With r²SCAN molecular dynamics, we obtain for the recoil ejection of O from the surface of fluorinated alpha-Al2O3 (0001) with 15.3 bridge-bonded F/nm² (20.51 eV recoil of an O lying 2.07 Å below the topmost atom (4 O-Al bonds to the surface) at 25° to the outward normal, random open azimuth, 1.37 nm² supercell, 0 K, one trajectory) a restoring force on the oxygen atom at t = 67.84 fs of 0.44 eV/Å, a restoring force on the oxygen atom at t = 85.84 fs of -0.04 eV/Å and a restoring force on the oxygen atom at t = 103.58 fs of 0.00 eV/Å.
With RPBE on rescaled r²SCAN geometries, we obtain for B bound to the Co vacancy in CoSi2 (Fm-3m, cubic) (B coordinated by 8 Si) (remark: not checked against measurements; the lowest interstitial has a host atom off its site, which may take a high barrier to reach; in the undisturbed crystal it would dissolve less, bind to vacancies much more strongly and perhaps move faster) an Eb of interstitial B to the vacancy (no ZPE, Eb > 0 for attraction) of 1.40 eV and a zero-point-corrected vacancy binding energy E_bind of interstitial B (ZPE from r2SCAN, positive when binding is favorable) of 1.40 eV.
Calculations on Cu(Me-amd) + O → Cu(CH3NC(CH2)NCH3) + OH in the gas phase (Me-amd: N,N'-dimethylacetamidinate) with transition-state theory with Eckart tunneling on PW6B95-D3(BJ)//ωB97X-D3(BJ) (remark: not checked against measurements; in ωB97M-V at 300 °C it's limited by collisions, so only an upper bound; overstated, as the saddle lies below the reactants; the pair may be trapped as a complex) yield a log10 of the bimolecular rate constant in cm³/(molecule·s) at 100 °C (high-pressure limit) of -9.2, a log10 of the bimolecular rate constant in cm³/(molecule·s) at 200 °C (high-pressure limit) of -9.2, a log10 of the bimolecular rate constant in cm³/(molecule·s) at 300 °C (high-pressure limit) of -9.1 and a log10 of the bimolecular rate constant in cm³/(molecule·s) at 400 °C (high-pressure limit) of -9.1.
With DFT (PBEsol), we obtain for the band of the symmetric Hf-O stretch of OH bonded to two Hf (mixed with the symmetric Hf-O stretch of O bonded to two Hf; 3 modes per cell) at the reacting site before the step (O)2HfCl2* + H2O → (O)2HfCl(OH)* + HCl (earlier: HfCl4 binds at O-H and loses Cl as HCl, then the grafted group loses Cl as HCl to another O-H) on (-111) facet of monoclinic HfO2 hydroxylated to 2.3 terminal and 2.3 bridging OH sites per nm² (1.3 nm² surface cell) (remark: not checked against measurements; less sure, as it couples to atoms that were held; rough, from few k-points) an in-plane IR intensity per cell (x + y) of 160 km/mol.
Calculations on interstitial fluorine in zinc-blende CdTe (growth conditions chosen to minimise the dopant's formation energy, F chemical potential -3.29 eV referenced to the element) with r²SCAN+rVV10 with HSE06 band edges (remark: a lower state may be missing; not checked against measurements) yield a formation energy at the VBM for charge state +1 of 1.21 eV, a formation energy at the VBM for charge state -1 of 1.49 eV and a defect formation enthalpy with the Fermi energy at midgap of 0.70 eV.
Calculations on gaseous Zr2(thd)2(OiPr)6 in the saturated vapor over solid Zr2(thd)2(OiPr)6 (molecular crystal, space group P-1, 1 formula unit per primitive cell, an ordered model of a disordered crystal) with PBE0-D4//rev-vdW-DF2 (remark: the same calculation in rev-vdW-DF2 missed its lab check on differences between like compounds; melting and decomposition are ignored; this method overstates metal-organics' vapor pressures, on average over tenfold; a very soft mode may overstate the entropy and pressure) yield a mole fraction at T(P_vap = 1 Torr) of 0.37.
With r²SCAN+rVV10, we obtain for the reaction La-O-H* + GaMe3 → La-O-GaMe2* + CH4 (next cycle's ligand exchange; following O-H* + LaCp3 → O-La(C5H5)2* + CpH and then O-La(C5H5)2* + H2O → O-La(C5H5)(OH)* + CpH and then O-La(C5H5)(OH)* + H2O → O-La(OH)2* + CpH; the grafted La is bonded to two O and two OH of the surface) on low-cristobalite SiO2(101) carrying 4.9 single (Q³) SiOH groups per 100 Å² (cell area 1.63 nm²) (remark: the starting surface has a lower form) an E_HOMO − E_vac of the slab after the reaction step with any gaseous product removed of -6.11 eV, a slab LUMO energy relative to vacuum after the reaction step (any gaseous product removed) of -1.29 eV and an outward dipole moment change Δμ per cell after the reaction step, relative to the surface before it, excluding any gas-phase product of 0.09 e Å.
With HSE06 on r²SCAN geometries, we obtain for a Zn atom (bonded to 4 O at 1.90 to 2.09 Å) in amorphous gallium-zinc oxide (1:2 Ga:Zn) (pristine structure from quench run 5) (remark: such values missed their lab check; a learned potential made the glass) a ⁶⁷Zn quadrupolar coupling constant C_Q of 26.9 MHz.
Calculations on a substitutional cobalt impurity at the aluminum site in wurtzite AlN (P63mc, hexagonal) (charge state +1, 5 unpaired electrons, free-carrier scattering neglected, defect concentration 1 × 10²⁰ cm⁻³) with r²SCAN + T-matrix and Boltzmann transport (remark: this method missed its lab check on dopants that give free carriers; the defect's scattering is probably a little low; leaves out scattering by the defect's spin or reorientation) yield an in-plane (⊥ c) lattice thermal conductivity at 300 K of 191 W/mK and a lattice contribution to the thermal conductivity in the c direction at 300 K of 183 W/mK.
With optB86b-vdW, we obtain for MoS2 (N = 5) in the AbA–CaC–BcB–CbC–BaB stacking order (anion positions in capital letters, lowest atomic plane first) (remark: not checked against measurements; this method probably binds layers somewhat too strongly) a binding energy per pair of adjacent layers of 25.25 meV Å⁻².
Calculations on CH3CH2OH* on PF3-precovered Rh(111), 3.0 PF3 nm⁻² (supercell area of 1.01 nm²) with rev-vdW-DF2 yield a q_ads (Bader) of 0.10 e, an adsorption-induced work function shift Δφ of -0.57 eV and a top harmonic vibrational frequency of the adsorbed species of 3550 cm⁻¹.
With DFT (r2SCAN), we obtain for titanium hopping between interstitial positions in V2N (P-31m, trigonal) a Q_Bader(Ti), lowest-energy state of 1.32 e, a Ti magnetic moment in the lowest-energy configuration of 0 μ_B, a relaxation volume in the lowest-energy state of 15.6 Å3 and a shortest Ti–N interatomic distance in the most stable configuration of 2.02 Å.
Calculations on Ni(iPr-amd)2 adsorbed on Ni/Si-terminated NiSi(111) precovered with 7.8 Ni per nm² (1.54 nm² cell, iPr-amd: N,N'-diisopropylacetamidinate) with RPBE//rev-vdW-DF2 (remark: the same calculation in rev-vdW-DF2 missed its lab check on clean surfaces; the surface itself rearranges; close to its periodic image, so may depend on the cell's size) yield a binding energy to the surface (negative if bound) of -0.52 eV.
Calculations on Ir on In's site in ZnInGaO4 (R3m) (ordered model, neutral, averaged over directions) with r²SCAN + T-matrix and Boltzmann transport (remark: this method missed its lab check; the real, disordered material conducts heat much less well) yield a critical defect density nc for a 10% loss of lattice thermal conductivity (LTC) at 300 K of 2.2e+20 per cm³.
Calculations on a substitutional gold impurity at the silicon site in zinc-blende SiGe (an ordered alloy, charge 0, spin 1/2, about Cs symmetry, nucleus: Ge with 3 Si at 2.35 to 2.39 Å and 1 Au at 2.43 Å, 4.06 Å from the atom with the most spin) with DD-PBE0 on HSE06 geometries (remark: not the lowest state that a search found; the ground state is unsure; sensitive to the k-mesh) yield a spin density integrated over the atom's Voronoi cell of 0.034 electrons.
With DFT (r2SCAN), we obtain for Al on Zr's site next to C on O's site in monoclinic ZrO2 (P21/c) (charge +1, on the O site with 3 Zr at 2.05 to 2.16 Å) an O Bader charge averaged over 2 atoms located 2.0 Å from the center of the defect of -1.22 e, a Bader partial charge q on one oxygen atom lying 2.4 Å from the defect center of -1.44 e, a Bader partial charge q on one oxygen atom lying 2.5 Å from the defect center of -1.45 e, a Bader partial charge q on one zirconium atom lying 2.7 Å from the defect center of 2.51 e, a Bader partial charge q on one oxygen atom lying 2.8 Å from the defect center of -1.45 e and a Bader partial charge q on one oxygen atom lying 2.9 Å from the defect center of -1.44 e.
Calculations on the reaction O-H* + Zr(NMe2)4 → O-Zr(NMe2)3* + HNMe2 (first ligand exchange) on Ge(100)-(2×1):OH,H with one OH and one H per dimer and the OH groups aligned along one side of the row (1.28 nm² supercell) with r²SCAN+rVV10 yield a Zr-O internuclear distance across the new bond in the optimized product structure of 2.00 Å.
With r²SCAN+rVV10 on rescaled rev-vdW-DF2 geometries, we obtain for atomic H on the Mo/Si-terminated tetragonal MoSi2(110) surface (1.9 H/nm², most stable site) (remark: the same calculation in rev-vdW-DF2 missed its lab check on pure metals) an adsorption energy of H relative to ½ H2(g) (negative = exothermic) of -0.30 eV.
Calculations on oxygen interstitial near the heterointerface of an amorphous Al2O3 film on amorphous SiO2 (d = 5.5 Å from interface 2 into a-Al2O3, bonding: 1 O (q = +2), 2 Al (q = -2), EF = VBM of a-Al2O3, reference: molecular O2) with hybrid DFT (HSE06) (remark: one site in one model; not converged with the cell's size; an unsure charge correction; not checked against measurements) yield an E_f (q = +2) of -1.70 eV.
Calculations on reacted NF3 (split into NO (with O from the slab, with no bond to the surface) and 3 × F (on Ti)) on bare (101) surface of anatase TiO2 (surface coverage 0.86 nm⁻²) with r²SCAN on r²SCAN+rVV10 geometries (remark: other products may be lower) yield an adsorbate-induced vacuum level shift relative to the adsorbate-free surface of -0.56 eV.
Calculations on a surface O atom (bonded to 2 H and Ta; donating an H bond to O; 2.0 Å below the adsorbate-free surface's top heavy atom) beside reacted SiCl4 (split into Cl3Si (on O) and Cl (with no bond to the surface)) on Ta2O5 (amorphous, 4.7 surface OH per nm²) (surface coverage 0.79 nm⁻²) with r²SCAN ΔSCF on r²SCAN+rVV10 geometries (remark: its lab check passed, but had no case like this; one small patch, and a learned potential made the glass; the surface is metastable, as it has a lower form; other products may be lower) yield an O 1s BE (vs. E_vac of the adsorbate-free surface, one-point calibration to experiment) of 538.89 eV, a ΔEB(O 1s) relative to the substrate line of 3.66 eV, an initial-state contribution to the substrate-referenced oxygen 1s binding-energy shift of 1.52 eV and an O 1s core-level shift from the substrate line (final-state part only) of 2.14 eV.
Calculations on CH3N(CH3)CHC(CH3)O on η2-CuAl(001), Al/Cu termination, axes chosen so that b < c < a with optB88-vdW//rev-vdW-DF2 (remark: the same calculation in rev-vdW-DF2 missed its lab check) yield a formation energy relative to CH4(g), H2O(g), NH3(g) and H2(g) of 2.84 eV.
Calculations on the band of the antisymmetric La-O stretch of O bonded to Hf and three La (one mode per cell) at the reacting site after the step O-H* + O-HfCl3* → (O)2HfCl2* + HCl (earlier: HfCl4 binds at O-H and loses Cl as HCl) on hexagonal La2O3(0001) hydroxylated to 10.0 OH groups per nm² (1.2 nm² surface cell) with r²SCAN+rVV10 (remark: not checked against measurements; one of several forms of this termination; the product may have lower forms) yield an IR intensity per cell with the field normal to the surface of 5.2 km/mol.
Calculations on an O atom (bonded to 1 In and 2 Ga; 3.61 Å from the defect) at interstitial H (charge +1; as a hydroxyl; nearest metals Ga at 2.4 Å, Ga at 2.5 Å, Ga at 2.5 Å, Ga at 2.6 Å and In at 3.2 Å) in amorphous In-Ga oxide (In:Ga = 1:1) with LAK on r²SCAN geometries (remark: such values missed their lab check; a learned potential made the glass; the sign means little, as η is near 1) yield a C_Q(¹⁷O) of 4.81 MHz.